Simulation summary

## Ca₂InN [Cmcm, No. 63], wavelength: 633, thickness: 10
r2SCAN+rVV10 results
b* value: 3
chroma in the L*a*b* color space: 4
solar-weighted absorptance of a planar surface: 52 %
light transmittance τv of a layer of thickness 10 nm under daylight illumination: 41 %
spectral width of the hyperbolic region: 1.19 eV
reflectance contrast between polarisations at 633 nm: 25 points

## SrTl₅ [Cmmm, No. 65], wavelength: 532, thickness: 10
DFT (PBEsol) results
b* value: -2
chroma in the L*a*b* color space: 3
solar-weighted absorptance of a planar surface: 22 %
light transmittance τv of a layer of thickness 10 nm under daylight illumination: 16 %
spectral width of the hyperbolic region: 0.00 eV
reflectance contrast between polarisations at 532 nm: 3 points